DFT results

WC-type HfS (P6̄m2) | HSE06, intrinsic part, bands filled at 300 K | spin Hall conductivity (HSE06): -192 ħ/e S/cm | collinear spin Hall conductivity from HSE06 with spins parallel to the spin current: 180 ħ/e S/cm
Pt₂ScCa (P4/mmm) | HSE06, intrinsic part, bands filled at 300 K | spin Hall conductivity (HSE06): 250 ħ/e S/cm | collinear spin Hall conductivity from HSE06 with spins parallel to the spin current: 135 ħ/e S/cm
Sb₄Te₃ (R3̄m) | HSE06, intrinsic part, bands filled at 300 K | spin Hall conductivity (HSE06): 200 ħ/e S/cm | collinear spin Hall conductivity from HSE06 with spins parallel to the spin current: 63 ħ/e S/cm
YTe₂ (P4/nmm) | HSE06, intrinsic part, bands filled at 300 K | spin Hall conductivity (HSE06): -26 ħ/e S/cm | collinear spin Hall conductivity from HSE06 with spins parallel to the spin current: 64 ħ/e S/cm